Computed values

Q: What does PBEsol ΔSCF on r2SCAN+rVV10 geometries give for a surface Mo atom (bonded to H, 2 O and 10 Mo; 1.1 Å below the adsorbate-free surface's top heavy atom) beside reacted SiH2(NHtBu)2 (split into C8H21N2Si (on O) and H (on Mo)) on Mo(110) with half a monolayer of O adsorbed at three-fold hollows in a (2×1) pattern (coverage 0.55 per nm²) (remark: its lab check passed, but had no case like this; other products may be lower)?
A: The Mo 3d5/2 core-level binding energy (CLBE, Fermi-level reference, aligned to one measured peak) is 228.22 eV and the Mo 3d5/2 BE shift from the substrate signal is 0.33 eV.